Compound	System	Functional	Remark	Result
gaseous Se(NEtMe)2	name: bis(ethylmethylamido)selenium	G0W0@ωB97X-D3(BJ)//ωB97X-D3(BJ)	-	ionization energy of occupied level 1, counted from the highest, degenerate levels grouped 8.2 eV; ionization energy of occupied level 2, counted from the highest, degenerate levels grouped 8.4 eV; ionization energy of occupied level 3, counted from the highest, degenerate levels grouped 9.4 eV; ionization energy of occupied level 4, counted from the highest, degenerate levels grouped 11.2 eV; ionization energy of occupied level 5, counted from the highest, degenerate levels grouped 12.3 eV; ionization energy of occupied level 6, counted from the highest, degenerate levels grouped 12.6 eV
gaseous Ta(vinyl)Cl4	name: tetrachloro(vinyl)tantalum	G0W0@ωB97X-D3(BJ)//ωB97X-D3(BJ)	not checked against measurements	ionization energy of occupied level 1, counted from the highest, degenerate levels grouped 10.6 eV; ionization energy of occupied level 2, counted from the highest, degenerate levels grouped 11.2 eV; ionization energy of occupied level 3, counted from the highest, degenerate levels grouped 11.7 eV; ionization energy of occupied level 4, counted from the highest, degenerate levels grouped 12.0 eV; ionization energy of occupied level 5, counted from the highest, degenerate levels grouped 12.5 eV; ionization energy of occupied level 6, counted from the highest, degenerate levels grouped 12.7 eV
gaseous Ir(PF3)2	name: bis(trifluorophosphine)iridium	G0W0@ωB97X-D3(BJ)//ωB97X-D3(BJ)	not checked against measurements	ionization energy of occupied level 1, counted from the highest, degenerate levels grouped 8.0 eV; ionization energy of occupied level 2, counted from the highest, degenerate levels grouped 8.3 eV; ionization energy of occupied level 3, counted from the highest, degenerate levels grouped 8.5 eV; ionization energy of occupied level 4, counted from the highest, degenerate levels grouped 9.4 eV; ionization energy of occupied level 5, counted from the highest, degenerate levels grouped 9.6 eV; ionization energy of occupied level 6, counted from the highest, degenerate levels grouped 9.8 eV
gaseous MoCpF	name: (cyclopentadienyl)fluoromolybdenum	G0W0@ωB97X-D3(BJ)//ωB97X-D3(BJ)	not checked against measurements	ionization energy of occupied level 1, counted from the highest, degenerate levels grouped 6.5 eV; ionization energy of occupied level 2, counted from the highest, degenerate levels grouped 7.1 eV; ionization energy of occupied level 3, counted from the highest, degenerate levels grouped 7.4 eV; ionization energy of occupied level 4, counted from the highest, degenerate levels grouped 7.7 eV; ionization energy of occupied level 5, counted from the highest, degenerate levels grouped 10.0 eV; ionization energy of occupied level 6, counted from the highest, degenerate levels grouped 13.2 eV
gaseous Ru(CO)3(NCMe)	name: (acetonitrile)tricarbonylruthenium	G0W0@ωB97X-D3(BJ)//ωB97X-D3(BJ)	not checked against measurements	ionization energy of occupied level 1, counted from the highest, degenerate levels grouped 7.2 eV; ionization energy of occupied level 2, counted from the highest, degenerate levels grouped 7.4 eV; ionization energy of occupied level 3, counted from the highest, degenerate levels grouped 8.0 eV; ionization energy of occupied level 4, counted from the highest, degenerate levels grouped 8.9 eV; ionization energy of occupied level 5, counted from the highest, degenerate levels grouped 13.5 eV; ionization energy of occupied level 6, counted from the highest, degenerate levels grouped 13.8 eV
gaseous SiF2I2	name: difluorodiiodosilane	G0W0@ωB97X-D3(BJ)//ωB97X-D3(BJ)	-	ionization energy of occupied level 1, counted from the highest, degenerate levels grouped 10.3 eV; ionization energy of occupied level 2, counted from the highest, degenerate levels grouped 10.5 eV; ionization energy of occupied level 3, counted from the highest, degenerate levels grouped 11.0 eV; ionization energy of occupied level 4, counted from the highest, degenerate levels grouped 11.2 eV; ionization energy of occupied level 5, counted from the highest, degenerate levels grouped 12.2 eV; ionization energy of occupied level 6, counted from the highest, degenerate levels grouped 14.2 eV
gaseous CoHF2	name: difluorohydridocobalt	G0W0@ωB97X-D3(BJ)//ωB97X-D3(BJ)	not checked against measurements	ionization energy of occupied level 1, counted from the highest, degenerate levels grouped 11.5 eV; ionization energy of occupied level 2, counted from the highest, degenerate levels grouped 12.2 eV; ionization energy of occupied level 3, counted from the highest, degenerate levels grouped 12.7 eV; ionization energy of occupied level 4, counted from the highest, degenerate levels grouped 13.0 eV; ionization energy of occupied level 5, counted from the highest, degenerate levels grouped 13.3 eV; ionization energy of occupied level 6, counted from the highest, degenerate levels grouped 14.1 eV
gaseous Cr(CO)4(NMe3)	name: tetracarbonyl(trimethylamine)chromium	G0W0@ωB97X-D3(BJ)//ωB97X-D3(BJ)	not checked against measurements	ionization energy of occupied level 1, counted from the highest, degenerate levels grouped 7.1 eV; ionization energy of occupied level 2, counted from the highest, degenerate levels grouped 7.3 eV; ionization energy of occupied level 3, counted from the highest, degenerate levels grouped 11.0 eV; ionization energy of occupied level 4, counted from the highest, degenerate levels grouped 13.2 eV; ionization energy of occupied level 5, counted from the highest, degenerate levels grouped 13.3 eV; ionization energy of occupied level 6, counted from the highest, degenerate levels grouped 13.7 eV
gaseous HfH3Cl	name: chlorotrihydridohafnium	G0W0@ωB97X-D3(BJ)//ωB97X-D3(BJ)	not checked against measurements	ionization energy of occupied level 1, counted from the highest, degenerate levels grouped 11.3 eV; ionization energy of occupied level 2, counted from the highest, degenerate levels grouped 12.3 eV; ionization energy of occupied level 3, counted from the highest, degenerate levels grouped 12.7 eV; ionization energy of occupied level 4, counted from the highest, degenerate levels grouped 13.8 eV; ionization energy of occupied level 5, counted from the highest, degenerate levels grouped 25.0 eV
gaseous OtBu	name: tert-butoxyl radical	G0W0@ωB97X-D3(BJ)//ωB97X-D3(BJ)	not checked against measurements	ionization energy of occupied level 1, counted from the highest, degenerate levels grouped 10.2 eV; ionization energy of occupied level 2, counted from the highest, degenerate levels grouped 10.8 eV; ionization energy of occupied level 3, counted from the highest, degenerate levels grouped 11.5 eV; ionization energy of occupied level 4, counted from the highest, degenerate levels grouped 12.5 eV; ionization energy of occupied level 5, counted from the highest, degenerate levels grouped 13.0 eV; ionization energy of occupied level 6, counted from the highest, degenerate levels grouped 13.2 eV
gaseous WOF2	name: difluorooxotungsten	G0W0@ωB97X-D3(BJ)//ωB97X-D3(BJ)	not checked against measurements	ionization energy of occupied level 1, counted from the highest, degenerate levels grouped 9.0 eV; ionization energy of occupied level 2, counted from the highest, degenerate levels grouped 13.6 eV; ionization energy of occupied level 3, counted from the highest, degenerate levels grouped 14.0 eV; ionization energy of occupied level 4, counted from the highest, degenerate levels grouped 14.2 eV; ionization energy of occupied level 5, counted from the highest, degenerate levels grouped 16.3 eV; ionization energy of occupied level 6, counted from the highest, degenerate levels grouped 16.7 eV
gaseous GeMe3(StBu)	name: (tert-butanethiolato)trimethylgermane	G0W0@ωB97X-D3(BJ)//ωB97X-D3(BJ)	-	ionization energy of occupied level 1, counted from the highest, degenerate levels grouped 8.5 eV; ionization energy of occupied level 2, counted from the highest, degenerate levels grouped 9.8 eV; ionization energy of occupied level 3, counted from the highest, degenerate levels grouped 10.5 eV; ionization energy of occupied level 4, counted from the highest, degenerate levels grouped 10.8 eV; ionization energy of occupied level 5, counted from the highest, degenerate levels grouped 11.3 eV; ionization energy of occupied level 6, counted from the highest, degenerate levels grouped 12.1 eV
gaseous GaFI	name: fluoroiodogallium	G0W0@ωB97X-D3(BJ)//ωB97X-D3(BJ)	not checked against measurements	ionization energy of occupied level 1, counted from the highest, degenerate levels grouped 9.1 eV; ionization energy of occupied level 2, counted from the highest, degenerate levels grouped 10.4 eV; ionization energy of occupied level 3, counted from the highest, degenerate levels grouped 10.5 eV; ionization energy of occupied level 4, counted from the highest, degenerate levels grouped 12.2 eV; ionization energy of occupied level 5, counted from the highest, degenerate levels grouped 13.0 eV; ionization energy of occupied level 6, counted from the highest, degenerate levels grouped 14.2 eV
gaseous SbHCl	name: chlorohydridoantimony	G0W0@ωB97X-D3(BJ)//ωB97X-D3(BJ)	not checked against measurements	ionization energy of occupied level 1, counted from the highest, degenerate levels grouped 8.6 eV; ionization energy of occupied level 2, counted from the highest, degenerate levels grouped 10.4 eV; ionization energy of occupied level 3, counted from the highest, degenerate levels grouped 10.7 eV; ionization energy of occupied level 4, counted from the highest, degenerate levels grouped 11.8 eV; ionization energy of occupied level 5, counted from the highest, degenerate levels grouped 12.2 eV; ionization energy of occupied level 6, counted from the highest, degenerate levels grouped 13.2 eV
gaseous SiH3(NHMe)	name: (methylamino)silane	G0W0@ωB97X-D3(BJ)//ωB97X-D3(BJ)	-	ionization energy of occupied level 1, counted from the highest, degenerate levels grouped 9.4 eV; ionization energy of occupied level 2, counted from the highest, degenerate levels grouped 12.5 eV; ionization energy of occupied level 3, counted from the highest, degenerate levels grouped 13.1 eV; ionization energy of occupied level 4, counted from the highest, degenerate levels grouped 14.6 eV; ionization energy of occupied level 5, counted from the highest, degenerate levels grouped 15.2 eV; ionization energy of occupied level 6, counted from the highest, degenerate levels grouped 16.3 eV
gaseous SiH3O	name: siloxy radical	G0W0@ωB97X-D3(BJ)//ωB97X-D3(BJ)	not checked against measurements	ionization energy of occupied level 1, counted from the highest, degenerate levels grouped 11.8 eV; ionization energy of occupied level 2, counted from the highest, degenerate levels grouped 12.4 eV; ionization energy of occupied level 3, counted from the highest, degenerate levels grouped 13.0 eV; ionization energy of occupied level 4, counted from the highest, degenerate levels grouped 13.4 eV; ionization energy of occupied level 5, counted from the highest, degenerate levels grouped 13.9 eV; ionization energy of occupied level 6, counted from the highest, degenerate levels grouped 14.0 eV